{"formula": "orthorhombic PtK2P2", "sg": "Cmcm, orthorhombic", "xc": "SCAN+rVV10", "remark": "doubtful", "mean electron mass [m_e]": 0.77}
{"formula": "rhombohedral CaSrO2", "sg": "R-3m, rhombohedral", "xc": "vdW-DF2", "mean electron mass [m_e]": 0.57}
{"formula": "monoclinic In2ScAg3Te6", "sg": "C2, monoclinic", "xc": "r2SCAN-L", "mean electron mass [m_e]": 0.28}
{"formula": "orthorhombic InScMgS4", "sg": "Imma, orthorhombic", "xc": "LDA", "mean electron mass [m_e]": 0.16}
{"formula": "monoclinic Cd2ZnC3N6", "sg": "C2/m, monoclinic", "xc": "PBEsol", "remark": "doubtful", "mean electron mass [m_e]": 0.71}
{"formula": "tetragonal YSbV2O8", "sg": "I-4m2, tetragonal", "xc": "HSE06", "remark": "doubtful", "mean electron mass [m_e]": 1.42}
{"formula": "Cu2TlAlSe3S", "sg": "P1", "xc": "HSE06", "mean electron mass [m_e]": 0.13}
{"formula": "monoclinic Ta2LuLaO8", "sg": "C2, monoclinic", "xc": "WC", "remark": "doubtful", "mean electron mass [m_e]": 1.32}
{"formula": "CdIn2SeTe3", "sg": "P1", "xc": "MS0", "mean electron mass [m_e]": 0.13}
{"formula": "monoclinic Al2GaBN4", "sg": "Pm, monoclinic", "xc": "optPBE-vdW", "mean electron mass [m_e]": 0.43}
{"formula": "CuAuHgSiSe4", "sg": "I-4", "xc": "HSE06", "mean electron mass [m_e]": 0.07}
{"formula": "trigonal CoCs2S2F", "sg": "P-3m1, trigonal", "xc": "WC", "mean electron mass [m_e]": 1.00}
{"formula": "trigonal Ti2HfBa3O9", "sg": "P-3m1, trigonal", "xc": "mBEEF", "mean electron mass [m_e]": 0.73}
{"formula": "tetragonal ScLuAs2O8", "sg": "I-4, tetragonal", "xc": "r2SCAN", "mean electron mass [m_e]": 1.11}
{"formula": "YNbO4", "sg": "I41/amd", "xc": "optPBE-vdW", "mean electron mass [m_e]": 1.04}
{"formula": "SbPO4", "sg": "Cmcm", "xc": "HSE06", "mean electron mass [m_e]": 0.92}
{"formula": "monoclinic Mg2SnLi2Te4", "sg": "C2/m, monoclinic", "xc": "r2SCAN", "remark": "doubtful", "mean electron mass [m_e]": 0.60}
{"formula": "Cs2TaOI4Br", "sg": "I4mm", "xc": "WC", "mean electron mass [m_e]": 0.59}
{"formula": "FrMnCl3", "sg": "P63/mmc", "xc": "r2SCAN", "remark": "not the ground state", "mean electron mass [m_e]": 1.68}
{"formula": "monoclinic Al2Au2SSe3", "sg": "C2, monoclinic", "xc": "r2SCAN+D3(BJ)-ATM", "mean electron mass [m_e]": 0.34}
{"formula": "cubic SnMg4GeO8", "sg": "F-43m, cubic", "xc": "MS1", "mean electron mass [m_e]": 0.31}
{"formula": "orthorhombic SrCd2S3", "sg": "Immm, orthorhombic", "xc": "PBEsol", "mean electron mass [m_e]": 0.14}
{"formula": "tetragonal HgK2Te2", "sg": "I4/mmm, tetragonal", "xc": "r2SCAN", "mean electron mass [m_e]": 0.36}
{"formula": "monoclinic SrBaGeSe4", "sg": "Pm, monoclinic", "xc": "r2SCAN", "remark": "doubtful", "mean electron mass [m_e]": 0.42}